Simulation summary

Compound, Space group, Case, Functional, Remark, Result, experiment
ZrBaN2, I-42d, -, DFT-PBEsol, doubtful, effective mass of electrons 0.40 mₑ, -
ferroelectric LiNbO3, R3c, "+1% biaxial strain in the (11-20) plane, other dimensions held", DFT-HSE06, -, computed minimum direct band gap 5.114 eV; strain energy 1.841 meV atom⁻¹; average in-plane stress (tensile positive) 2.735 GPa, "unstrained LiNbO3 (R3c): smallest direct gap = 3.9 eV (single crystal, 298 K, direct transition)"
Sc2CdO, R3m, -, mBEEF, -, density of states within about 0.2 eV of the Fermi energy 0.641 states/eV per atom; mean Fermi velocity ⟨v_F⟩ 2.866 10⁵ m/s, -
V2Mg3O8, Cmce, uniaxially strained by +1.2% along [001], DFT-PBEsol, without LO-TO splitting, highest-frequency Γ mode without LO–TO splitting 910 cm-1, -
ordered Sn0.5Ge0.25Si0.25O2, Cmmm, -, r²SCAN+rVV10, -, hole effective mass (harmonic mean over directions) 1.378 mₑ, -
BiAg2Cs, Pmmn, -, DFT-r2SCAN, -, computed VBM–CBM gap 0.00 eV, -
AgGeP, R3m, -, DFT-PBEsol, -, bulk modulus 65 GPa, -
MnCuGa, P63/mmc, -, SevenNet-l3i5 (machine-learned potential), without LO-TO splitting, highest-frequency Γ mode without LO–TO splitting 244 cm-1, -
AgZnVS3O, P1, -, PBEsol+U, -, effective mass of electrons 0.73 mₑ, -
SrGe2, R-3m, -, DFT-PBEsol, -, density of states within about 0.2 eV of the Fermi energy 0.173 states/eV per atom; mean Fermi velocity ⟨v_F⟩ 4.743 10⁵ m/s; polycrystalline shear modulus in the Voigt-Reuss-Hill approximation 38.16 GPa; Young's modulus E in the Hill approximation 91.50 GPa; c11 99.96 GPa; c12 25.76 GPa, -
Mg4CuAg3Sb4, P-43m, -, PET-OMAD-S (machine-learned potential), -, v_t (polycrystal) 1.785 km s⁻¹; Θ_D (elastic) 214.1 K, -
In3As2S, P-3m1, -, SevenNet-l3i5 (machine-learned potential), -, bulk modulus 54 GPa, -
AlGa3BP5, Imm2, -, DFT-PBEsol, -, formation energy per atom -0.30 eV atom⁻¹, -
CuCo4Lu5, P4/mmm, -, AM05+SOC, -, net spin moment 0.07 μ_B/atom, -
ordered Si0.5Ge0.5O2, P222_1, 2:2 superlattice, DFT-r2SCAN, -, mass per unit volume 2.970 g/cm3; average distance from each atom to its closest neighbor 1.661 angstrom; unit cell dimension a 4.970 angstrom; lattice constant b 7.521 angstrom; lattice parameter c 4.927 angstrom; average nearest-neighbor distance around Si (CN = 4) 1.622 angstrom, -
Hf3ZrO8, P-4m2, -2.25% biaxial strain in the (100) plane, DFT-HSE06, -, computed VBM–CBM gap 5.96 eV, -
Cu2Ni4FeMnN2, I4/mmm, -, DFT-r2SCAN, not the ground state, formation energy per atom -0.10 eV atom⁻¹, -
RuNiP, F-43m, -, DFT-HSE06, -, density of states within about 0.4 eV of the Fermi energy 0.408 states/eV per atom; maximum zone-centre vibrational frequency of the computational cell 436.5 cm-1, -
In2CuCo, Imm2, -, PBEsol+SOC, -, density of states within about 0.2 eV of the Fermi energy 0.575 states/eV per atom; maximum site-projected spin moment 0.232 Bohr magnetons; maximum absolute site-resolved orbital moment m_orb 0.010 Bohr magnetons, -
ordered Si0.5Sn0.25Ge0.25, Cc, uniaxially strained by +1% along [001], GFN1-xTB (tight binding), -, wavenumber of the lowest-lying optical phonon at the Brillouin zone centre (negative if imaginary) 45.10 cm-1, -
Al2RhFe, P4/mmm, -, DFT-HSE06, -, formation energy per atom -0.61 eV atom⁻¹, -
ordered Cs0.5RbK0.5S, P-4m2, "[100] axis strained by +3.6%, remaining dimensions unchanged", DFT-PBEsol, -, static k value 7.1, -
Au2V, Immm, -, DFT-HSE06, not the ground state; doubtful: it relaxed to a cell whose proportions differ from the given one's by over 8%; without LO-TO splitting, highest-frequency Γ mode without LO–TO splitting 206 cm-1, -
NbScSr2O6, R-3, -, N12, -, "direction-averaged optical dielectric constant 4.841; n_avg (long-wavelength limit, mean over directions) 2.200; optical anisotropy Δn (n_e − n_o) -0.018", -